Calculated properties

Ta2WMn in P4/mmm
functional: MACE-MPA-0 (machine-learned potential)
remark: without LO-TO splitting
top zone-centre optical mode: 243 cm-1